Computed values

vacuum-separated ZrO2 (001) slab containing 12 cation planes and constructed from the non-centrosymmetric orthorhombic structure (space group Pca2_1), c as the polar axis, 1×2 slab, 1 O²⁻ removed from the negative side and placed on the positive side in each 53 Å² cell / r2SCAN on r2SCAN+rVV10 geometries (remark: not checked against measurements) / surface energy (mean of both faces) 1.88 J/m2 / energy relative to the bulk monoclinic (P21/c) phase 310.9 meV per cation / energy of the crystal that it was cut from relative to the bulk monoclinic (P21/c) phase 50.0 meV per cation / vacuum level at the polarization's positive face minus that at its negative face -0.23 eV
vacuum-separated Hf0.5Zr0.5O2 (001) slab containing 12 cation planes and constructed from the non-centrosymmetric orthorhombic structure (space group Pca2_1), spontaneous polarization along c, Hf and Zr on alternating atomic planes, 1 × 2 lateral cell, positive face gains and negative face loses 1 O²⁻ per 53 Å² / r2SCAN on r2SCAN+rVV10 geometries (remark: not checked against measurements) / surface energy (mean of both faces) 1.95 J/m2 / energy relative to the bulk monoclinic (P21/c) phase 323.0 meV per cation / energy of the crystal that it was cut from relative to the bulk monoclinic (P21/c) phase 55.3 meV per cation / vacuum level at the polarization's positive face minus that at its negative face -0.19 eV
free-standing (110) slab of cubic (Fm-3m) HfO2 with 3 cation layers, uncovered surfaces, symmetry kept fixed / HSE06 on r2SCAN+rVV10 geometries (remark: not checked against measurements; keeps its phase only while its symmetry is held) / surface energy (mean of both faces) 1.84 J/m2 / energy relative to the bulk monoclinic (P21/c) phase 1610.3 meV per cation / magnitude of the difference between its faces' vacuum levels 0.00 eV